DFT results

Within r2SCAN ΔSCF on r2SCAN+rVV10 geometries, a C atom (in C7H6O; bonded to 3 C) of reacted benzaldehyde (inserted into a surface Si-Si bond) on Si(100)-2×1 surface saturated with H–Si–Si–OH dimers, all oriented the same way within a row (coverage 0.85 × 10¹⁴ cm⁻²) (remark: not checked against measurements; other products may be lower) is found to have a core-level C 1s binding-energy shift (relative to C bonded to 3 C in gaseous benzaldehyde) of -1.69 eV, an initial-state part of the C 1s shift (relative to C bonded to 3 C in gaseous benzaldehyde) of -0.19 eV and a final-state (screening) part of the C 1s shift (relative to C bonded to 3 C in gaseous benzaldehyde) of -1.50 eV. Within RPBE ΔSCF on r2SCAN+rVV10 geometries, a C atom (bonded to H and 2 N; C-N 1.32 to 1.33 Å) of intact adsorbed 1,2,4-triazole on 0.25 ML O(hcp)/Ru(0001)-(2×2) (coverage 0.99 × 10¹⁴ cm⁻²) (remark: not checked against measurements) is found to have a core-level C 1s binding-energy shift (relative to C bonded to H and 2 N in gaseous triazole, 1.32 and 1.34 Å from its heavy neighbours, after adding the adsorbate-free surface's work function) of -1.54 eV. Within RPBE ΔSCF on r2SCAN+rVV10 geometries, a C atom (in CH3; bonded to 3 H, and to Si of the surface) of reacted AlMe2Cl (split into CH3AlCl (on Co and Si) and CH3 (on Si)) on bare CoSi2(111) slab whose topmost trilayer is Si–Co–Si (coverage 0.91 × 10¹⁴ cm⁻²) (remark: not checked against measurements; other products may be lower) is found to have a core-level C 1s binding-energy shift (relative to C bonded to 3 H and Al in gaseous AlMe2Cl, after adding the adsorbate-free surface's work function) of -1.52 eV. Within r2SCAN ΔSCF on r2SCAN+rVV10 geometries, a C atom (in a molecule with no bond to the surface; bonded to 3 F and C) of intact adsorbed CF3COOH on amorphous SiO2 with 4.1 Si-CH3 groups/nm² (coverage 0.69 × 10¹⁴ cm⁻²) (remark: not checked against measurements; one small patch, and a learned potential made the glass) is found to have a core-level C 1s binding-energy shift (relative to C bonded to 3 F and C in gaseous CF3COOH) of -1.32 eV, an initial-state part of the C 1s shift (relative to C bonded to 3 F and C in gaseous CF3COOH) of -0.39 eV and a final-state (screening) part of the C 1s shift (relative to C bonded to 3 F and C in gaseous CF3COOH) of -0.93 eV. Within HSE06 ΔSCF on r2SCAN+rVV10 geometries, a C atom (in CO2; bonded to 2 O, and to N of the surface) of reacted CO2 (turned into CH2NO2 (with NH2 from the slab, on Si)) on a-Si3N4 with 4.3 NH2 sites and 4.3 NH sites per nm² of surface (coverage 0.86 × 10¹⁴ cm⁻²) (remark: not checked against measurements; one small patch, and a learned potential made the glass; the surface is metastable, as it has a lower form; other products may be lower; less sure, as electrons probably drifted into a level that the hole pulls down) is found to have a core-level C 1s binding-energy shift (relative to C bonded to 2 O in gaseous CO2) of -3.50 eV. Within PBEsol ΔSCF on r2SCAN+rVV10 geometries, a C atom (bonded to H, 2 C and Hf; one of 10 alike) of intact adsorbed HfCp2Cl2 on amorphous Al2O3 with 7.2 OH per nm² (coverage 0.90 per nm²) (remark: not checked against measurements; one small patch, and a learned potential made the glass; the surface is metastable, as it has a lower form) is found to have a core-level C 1s binding-energy shift (relative to C bonded to H, 2 C and Hf in gaseous HfCp2Cl2) of -0.92 eV. A C atom (in C10H10Co2O4; bonded to O and Co, and to Ir of the surface) of reacted dicobalt hexacarbonyl tert-butylacetylene (split into C10H10Co2O4 (on Ir), CO (on Ir and O) and CO2 (with O from the slab, with no bond to the surface)) on Ir(111)-(2×2)-O (θ = 1/4, fcc sites) (coverage 0.98 × 10¹⁴ cm⁻²) was studied in RPBE ΔSCF on r2SCAN+rVV10 geometries (remark: not checked against measurements; other products may be lower), where its core-level C 1s binding-energy shift (relative to C bonded to O and Co in gaseous CCTBA, after adding the adsorbate-free surface's work function) equals -1.83 eV. A C atom (bonded to 1 C at 1.67 Å and 4 Si at 1.78 to 1.89 Å; 1.7 Å from the defect's centre; 1.7 Å into the 4H-SiC from the interface at the Si face (0001) of 4H-SiC) at a C dangling bond (backed by three Si, a C adatom over a second-layer C) (charge +1; at the interface at the Si face (0001) of 4H-SiC) in a stack of nitrided SiO2 on the polar faces of 4H-SiC was studied in r2SCAN ΔSCF on HSE06 geometries (remark: atoms' shifts narrowly missed their lab check; one small model of the interface), where its core-level C 1s binding-energy shift (relative to the mean line inside the 4H-SiC without the defect) equals 0.96 eV.